monoclinic Cr₂P in P2₁/m, #11, (010) surface; r²SCAN; E_surf: 1.17 J/m^2